First-principles data

r²SCAN gives an O atom (bonded to 1 In, 1 Ga and 1 Zn; to 2 In, 1 Ga and 1 Zn without the defect; 2.81 Å from the defect) at an O vacancy (charge 0; the missing O was bonded to 1 In, 2 Ga and 1 Zn; nearest metals In at 1.7 Å, Ga at 2.0 Å, Zn at 2.1 Å, Ga at 2.2 Å and In at 3.7 Å) in amorphous In-Ga-Zn-O (In:Ga:Zn = 3:1:2) (remark: not checked against measurements; a learned potential made the glass; it may ionize in a larger cell; with the core hole its sign may differ) an initial-state O 1s binding-energy shift (relative to its element's mean in the defect-free film) of -0.02 eV and an initial-state O 1s binding-energy shift (relative to the same atom without the defect) of -0.23 eV.
r²SCAN predicts that an O atom (bonded to 1 In and 3 Zn; 3.22 Å from the defect) at an O vacancy (charge +2; the missing O was bonded to 3 In and 1 Zn; nearest metals In at 2.1 Å, In at 2.2 Å, Zn at 2.3 Å, In at 2.7 Å and Zn at 3.2 Å) in amorphous In-Zn mixed oxide with a molar In-to-Zn ratio of 2:1 (remark: not checked against measurements; a learned potential made the glass; includes a lasting rearrangement of the glass; without the cell's charged background, about 0.2 eV higher per unit of positive charge; with the core hole its sign may differ) has an initial-state O 1s binding-energy shift (relative to its element's mean in the defect-free film) of 0.25 eV and an initial-state O 1s binding-energy shift (relative to the same atom without the defect) of 0.18 eV.
r²SCAN gives an O atom (bonded to 3 In and 2 Zn; to 2 In and 2 Zn without the defect; 3.70 Å from the defect) at an O vacancy holding one H (charge -1; as H on metal; the missing O was bonded to 1 In and 3 Zn; nearest metals In at 1.9 Å, Zn at 1.9 Å, Zn at 2.3 Å, Zn at 2.4 Å and Zn at 3.6 Å) in amorphous In-Zn mixed oxide with a molar In-to-Zn ratio of 1:2 (remark: not checked against measurements; a learned potential made the glass; it may ionize in a larger cell; metals trap two of the electrons, and in HSE06 such forms are almost never as stable as charge +1; without the cell's charged background, about 0.2 eV higher per unit of positive charge; with the core hole its sign may differ) an initial-state O 1s binding-energy shift (relative to its element's mean in the defect-free film) of -0.06 eV and an initial-state O 1s binding-energy shift (relative to the same atom without the defect) of -0.03 eV.
r²SCAN gives an O atom (bonded to 3 In and 1 Zn; 3.94 Å from the defect) at an O vacancy holding one H (charge +1; as H on metal; the missing O was bonded to 3 In and 1 Zn; nearest metals In at 2.0 Å, In at 2.2 Å, Zn at 2.2 Å, In at 2.7 Å and In at 3.5 Å) in amorphous In-Ga-Zn-O (In:Ga:Zn = 5:1:3) (remark: not checked against measurements; a learned potential made the glass; without the cell's charged background, about 0.2 eV higher per unit of positive charge; with the core hole its sign may differ) an initial-state O 1s binding-energy shift (relative to its element's mean in the defect-free film) of 0.28 eV and an initial-state O 1s binding-energy shift (relative to the same atom without the defect) of 0.01 eV.
r²SCAN predicts that an O atom (bonded to 2 In and 2 Zn; 3.23 Å from the defect) at an O vacancy holding two H (charge +2; as one H on metal and a hydroxyl; the missing O was bonded to 2 Ga and 1 Zn; nearest metals Ga at 1.8 Å, Zn at 1.9 Å, Ga at 2.4 Å, In at 2.8 Å and Zn at 3.6 Å) in a-InGaZnO4 (cooling rate 270 K/ps) (remark: not checked against measurements; a learned potential made the glass; includes a lasting rearrangement of the glass; without the cell's charged background, about 0.2 eV higher per unit of positive charge; with the core hole its sign may differ) has an initial-state O 1s binding-energy shift (relative to its element's mean in the defect-free film) of -0.16 eV and an initial-state O 1s binding-energy shift (relative to the same atom without the defect) of 0.16 eV.
r²SCAN predicts that an O atom (bonded to 3 Ga; 3.26 Å from the defect) at an O vacancy (charge 0; the missing O was bonded to 1 In and 2 Ga; nearest metals In at 1.5 Å, Ga at 1.8 Å, Ga at 2.5 Å, Ga at 3.4 Å and Ga at 3.7 Å) in amorphous In-Ga mixed oxide with a molar In-to-Ga ratio of 1:5 (remark: not checked against measurements; a learned potential made the glass; with the core hole its sign may differ) has an initial-state O 1s binding-energy shift (relative to its element's mean in the defect-free film) of -0.35 eV and an initial-state O 1s binding-energy shift (relative to the same atom without the defect) of -0.10 eV.
r²SCAN predicts that an O atom (neighbours Ga at 1.81 Å (which has 4 O), Ga at 1.84 Å (4 O), Ga at 1.90 Å (5 O)) in amorphous Ga-Zn mixed oxide with a molar Ga-to-Zn ratio of 2:1 (pristine structure from quench run 1) (remark: not checked against measurements; a learned potential made the glass) has an initial-state O 1s binding-energy shift (relative to its element's mean in the defect-free film) of 0.10 eV.
r²SCAN gives an O atom (bonded to 4 In; 2.77 Å from the defect) at an O vacancy (charge +2; the missing O was bonded to 3 In; nearest metals In at 2.5 Å, In at 2.7 Å, In at 2.8 Å, In at 2.9 Å and In at 3.6 Å) in amorphous-phase In2O3 (remark: not checked against measurements; a learned potential made the glass; without the cell's charged background, about 0.2 eV higher per unit of positive charge; with the core hole its sign may differ) an initial-state O 1s binding-energy shift (relative to its element's mean in the defect-free film) of 0.19 eV and an initial-state O 1s binding-energy shift (relative to the same atom without the defect) of 0.38 eV.
r²SCAN gives an O atom (bonded to 3 In and 1 Zn; 3.03 Å from the defect) at an O vacancy (charge 0; the missing O was bonded to 2 Ga and 1 Zn; nearest metals Ga at 1.4 Å, Ga at 1.7 Å, Zn at 2.0 Å, Zn at 3.0 Å and In at 3.2 Å) in amorphous In-Ga-Zn oxide (In:Ga:Zn = 2:1:2) (remark: not checked against measurements; a learned potential made the glass; with the core hole its sign may differ) an initial-state O 1s binding-energy shift (relative to its element's mean in the defect-free film) of 0.06 eV and an initial-state O 1s binding-energy shift (relative to the same atom without the defect) of -0.08 eV.
r²SCAN gives an O atom (bonded to 2 Ga; 3.35 Å from the defect) at interstitial H (charge -1; as H on metal; nearest metals Ga at 1.6 Å, In at 2.4 Å, Zn at 2.9 Å, Ga at 2.9 Å and Ga at 3.0 Å) in amorphous In-Ga-Zn oxide (In:Ga:Zn = 1:3:6) (remark: not checked against measurements; a learned potential made the glass; usually not the lowest form at this charge; without the cell's charged background, about 0.2 eV higher per unit of positive charge; with the core hole its sign may differ) an initial-state O 1s binding-energy shift (relative to its element's mean in the defect-free film) of -0.60 eV and an initial-state O 1s binding-energy shift (relative to the same atom without the defect) of 0.09 eV.
r²SCAN predicts that an O atom (bonded to 3 In and 1 Zn; 3.94 Å from the defect) at interstitial H (charge -1; as a hydroxyl; nearest metals Zn at 2.4 Å, Zn at 2.5 Å, In at 2.5 Å, In at 2.6 Å and In at 2.7 Å) in amorphous In-Zn mixed oxide with a molar In-to-Zn ratio of 1:1 (remark: not checked against measurements; a learned potential made the glass; it may ionize in a larger cell; metals trap two of the electrons, and in HSE06 such forms are almost never as stable as charge +1; includes a lasting rearrangement of the glass; without the cell's charged background, about 0.2 eV higher per unit of positive charge; with the core hole its sign may differ) has an initial-state O 1s binding-energy shift (relative to its element's mean in the defect-free film) of -0.37 eV and an initial-state O 1s binding-energy shift (relative to the same atom without the defect) of -0.01 eV.
r²SCAN gives an O atom (bonded to 1 Ga and 2 Zn; 3.03 Å from the defect) at interstitial H (charge +1; as a hydroxyl; nearest metals Zn at 2.4 Å, Zn at 2.6 Å, Zn at 2.9 Å, In at 2.9 Å and In at 3.4 Å) in amorphous In-Ga-Zn-O (In:Ga:Zn = 1:1:2) (remark: not checked against measurements; a learned potential made the glass; without the cell's charged background, about 0.2 eV higher per unit of positive charge; with the core hole its sign may differ) an initial-state O 1s binding-energy shift (relative to its element's mean in the defect-free film) of -0.01 eV and an initial-state O 1s binding-energy shift (relative to the same atom without the defect) of 0.10 eV.
r²SCAN gives an O atom (bonded to 1 In, 1 Ga and 1 Zn; 2.26 Å from the defect) at an O vacancy (charge +2; the missing O was bonded to 1 In and 3 Ga; nearest metals Ga at 2.2 Å, In at 2.3 Å, Ga at 2.5 Å, Ga at 2.6 Å and Ga at 3.0 Å) in amorphous In-Ga-Zn oxide (In:Ga:Zn = 1:3:2) (remark: not checked against measurements; a learned potential made the glass; without the cell's charged background, about 0.2 eV higher per unit of positive charge; with the core hole its sign may differ) an initial-state O 1s binding-energy shift (relative to its element's mean in the defect-free film) of -0.03 eV and an initial-state O 1s binding-energy shift (relative to the same atom without the defect) of 0.23 eV.
r²SCAN gives an O atom (bonded to 2 In and 1 Ga; 3.98 Å from the defect) at an O vacancy holding one H (charge -1; as H on metal; the missing O was bonded to 3 In and 1 Ga; nearest metals Ga at 1.4 Å, In at 2.0 Å, In at 2.5 Å, In at 3.6 Å and Ga at 3.9 Å) in amorphous In-Ga-Zn-O (In:Ga:Zn = 3:1:1) (remark: not checked against measurements; a learned potential made the glass; metals trap two of the electrons, and in HSE06 such forms are almost never as stable as charge +1; without the cell's charged background, about 0.2 eV higher per unit of positive charge; with the core hole its sign may differ) an initial-state O 1s binding-energy shift (relative to its element's mean in the defect-free film) of 0.43 eV and an initial-state O 1s binding-energy shift (relative to the same atom without the defect) of 0.15 eV.
r²SCAN gives an O atom (bonded to 4 In; to 3 In without the defect; 2.20 Å from the defect) at an O vacancy holding one H (charge +1; as H on metal; the missing O was bonded to 4 In; nearest metals In at 2.2 Å, In at 2.3 Å, In at 2.5 Å, In at 2.7 Å and Zn at 2.9 Å) in amorphous In-Zn oxide (In:Zn = 5:1) (remark: not checked against measurements; a learned potential made the glass; without the cell's charged background, about 0.2 eV higher per unit of positive charge; with the core hole its sign may differ) an initial-state O 1s binding-energy shift (relative to its element's mean in the defect-free film) of 0.33 eV and an initial-state O 1s binding-energy shift (relative to the same atom without the defect) of 0.25 eV.
r²SCAN gives an O atom (bonded to 2 In and 2 Zn; 3.90 Å from the defect) at an O vacancy holding two H (charge +2; as one H on metal and a hydroxyl; the missing O was bonded to 2 In and 2 Zn; nearest metals Zn at 1.9 Å, In at 2.2 Å, In at 2.2 Å, Zn at 2.6 Å and Zn at 3.5 Å) in amorphous In-Ga-Zn-O (In:Ga:Zn = 2:1:1) (remark: not checked against measurements; a learned potential made the glass; without the cell's charged background, about 0.2 eV higher per unit of positive charge; with the core hole its sign may differ) an initial-state O 1s binding-energy shift (relative to its element's mean in the defect-free film) of 0.70 eV and an initial-state O 1s binding-energy shift (relative to the same atom without the defect) of 0.11 eV.
r²SCAN predicts that an O atom (bonded to 1 In, 1 Ga and 2 Zn; 2.93 Å from the defect) at an O vacancy holding one H (charge +1; as H on metal; the missing O was bonded to 1 In and 2 Zn; nearest metals Zn at 1.8 Å, In at 2.0 Å, Zn at 3.0 Å, Zn at 3.1 Å and Ga at 3.1 Å) in amorphous In-Ga-Zn-O (In:Ga:Zn = 1:1:4) (remark: not checked against measurements; a learned potential made the glass; without the cell's charged background, about 0.2 eV higher per unit of positive charge; with the core hole its sign may differ) has an initial-state O 1s binding-energy shift (relative to its element's mean in the defect-free film) of 0.30 eV and an initial-state O 1s binding-energy shift (relative to the same atom without the defect) of 0.14 eV.
r²SCAN gives an O atom (bonded to 3 In and 1 Ga; 2.78 Å from the defect) at an O vacancy (charge 0; the missing O was bonded to 3 In and 1 Ga; nearest metals Ga at 1.7 Å, In at 2.0 Å, In at 2.5 Å, In at 2.7 Å and In at 3.2 Å) in amorphous In-Ga mixed oxide with a molar In-to-Ga ratio of 1:1 (remark: not checked against measurements; a learned potential made the glass; it may ionize in a larger cell; with the core hole its sign may differ) an initial-state O 1s binding-energy shift (relative to its element's mean in the defect-free film) of 0.75 eV and an initial-state O 1s binding-energy shift (relative to the same atom without the defect) of 0.26 eV.
r²SCAN predicts that an O atom (bonded to 2 In and 1 Ga; 2.77 Å from the defect) at interstitial H (charge -1; as H on metal; nearest metals In at 1.9 Å, In at 2.0 Å, Zn at 2.8 Å, In at 2.9 Å and Ga at 3.2 Å) in amorphous In-Ga-Zn-O (In:Ga:Zn = 1:4:1) (remark: not checked against measurements; a learned potential made the glass; usually not the lowest form at this charge; without the cell's charged background, about 0.2 eV higher per unit of positive charge; with the core hole its sign may differ) has an initial-state O 1s binding-energy shift (relative to its element's mean in the defect-free film) of -0.75 eV and an initial-state O 1s binding-energy shift (relative to the same atom without the defect) of -0.09 eV.
r²SCAN predicts that an O atom (bonded to 3 In; to 4 In without the defect; 1.84 Å from the defect) at interstitial H (charge +1; as a hydroxyl; nearest metals In at 2.6 Å, In at 2.7 Å, In at 2.8 Å, In at 2.9 Å and In at 3.0 Å) in amorphous In-Ga mixed oxide with a molar In-to-Ga ratio of 3:1 (remark: not checked against measurements; a learned potential made the glass; includes a lasting rearrangement of the glass; without the cell's charged background, about 0.2 eV higher per unit of positive charge; with the core hole its sign may differ) has an initial-state O 1s binding-energy shift (relative to its element's mean in the defect-free film) of 0.12 eV and an initial-state O 1s binding-energy shift (relative to the same atom without the defect) of 0.04 eV.
r²SCAN gives an O atom (bonded to 3 Ga; 2.93 Å from the defect) at an O vacancy holding two H (charge +2; as one H on metal and a hydroxyl; the missing O was bonded to 3 Ga; nearest metals Ga at 1.8 Å, Ga at 1.9 Å, Ga at 2.4 Å, Ga at 3.1 Å and Ga at 3.5 Å) in amorphous Ga2O3 (remark: not checked against measurements; a learned potential made the glass; without the cell's charged background, about 0.2 eV higher per unit of positive charge; with the core hole its sign may differ) an initial-state O 1s binding-energy shift (relative to its element's mean in the defect-free film) of -0.61 eV and an initial-state O 1s binding-energy shift (relative to the same atom without the defect) of -0.14 eV.